DFT results

C13H16N4O5 [Cc, No. 9]
functional: r2SCAN+rVV10
computed smallest direct gap: 3.15 eV

C16H20N2O [C2, No. 5]
functional: r2SCAN+rVV10
computed smallest direct gap: 3.67 eV

CrKRbO3 [P-1, No. 2]
functional: r2SCAN+U
computed smallest direct gap: 1.80 eV

TcTlLiF6 [P-31c, No. 163]
functional: r2SCAN
computed smallest direct gap: 2.79 eV
computed energy gap including spin-orbit interaction: 2.70 eV

C12H34B12N4 [P-1, No. 2]
functional: HSE06
computed smallest direct gap: 5.84 eV
computed energy gap including spin-orbit interaction: 5.80 eV

Ba2O2F6 [P-1, No. 2]
functional: HSE06
computed smallest direct gap: 2.31 eV

PHF4 [P21/c]
functional: HSE06
computed smallest direct gap: 9.59 eV
computed energy gap including spin-orbit interaction: 9.56 eV

Na2NiZr(P2O7)2 [P1]
functional: r2SCAN+U
computed smallest direct gap: 4.35 eV

Zn2(OH)3Cl [Pnma]
functional: HSE06
computed smallest direct gap: 4.77 eV
computed energy gap including spin-orbit interaction: 4.76 eV

Ca2TlCs2Cl7 [I4/mmm, No. 139]
functional: HSE06
computed smallest direct gap: 5.92 eV
computed energy gap including spin-orbit interaction: 5.34 eV
computed lowest direct energy gap with spin–orbit effects: 5.34 eV

BiTl3I4Br2 [C2, No. 5]
functional: HSE06
computed smallest direct gap: 2.66 eV
computed energy gap including spin-orbit interaction: 1.77 eV
computed lowest direct energy gap with spin–orbit effects: 1.78 eV

PaGeO4Br [C2/m, No. 12]
functional: HSE06
computed smallest direct gap: 3.05 eV
computed energy gap including spin-orbit interaction: 2.92 eV
computed lowest direct energy gap with spin–orbit effects: 2.92 eV

Tl3Co2PaO6 [C2/m]
functional: HSE06
computed smallest direct gap: 1.49 eV
computed energy gap including spin-orbit interaction: 0.95 eV

Fe2KSe3 [Cmcm, No. 63]
functional: HSE06
computed smallest direct gap: 2.17 eV

RbAg5F8 [C2/m]
functional: HSE06
computed smallest direct gap: 0.37 eV

NbSrRbSe4 [P2_1/m, No. 11]
functional: r2SCAN+rVV10
computed smallest direct gap: 1.94 eV

UPbLi2O6 [R3, No. 146]
functional: r2SCAN
computed smallest direct gap: 2.14 eV
computed energy gap including spin-orbit interaction: 1.66 eV

C24H22N4O8S2 [P-1, No. 2]
functional: r2SCAN+rVV10
computed smallest direct gap: 2.60 eV

Hg4CsI [F-43m, No. 216]
functional: HSE06
computed smallest direct gap: 1.13 eV
computed energy gap including spin-orbit interaction: 0.59 eV
computed lowest direct energy gap with spin–orbit effects: 0.92 eV

β-CoCsO2
functional: HSE06
computed smallest direct gap: 3.05 eV

Ag3SF [P2_1/c, No. 14]
functional: HSE06
computed smallest direct gap: 0.93 eV
computed energy gap including spin-orbit interaction: 0.93 eV

Rb3YF6 [Fm-3m]
functional: HSE06
computed smallest direct gap: 7.88 eV
computed energy gap including spin-orbit interaction: 7.83 eV

NpKRbBr6 [P-31c, No. 163]
functional: HSE06
computed smallest direct gap: 3.08 eV

MgCaSrF6 [P-31c, No. 163]
functional: HSE06
computed smallest direct gap: 9.06 eV
computed energy gap including spin-orbit interaction: 9.06 eV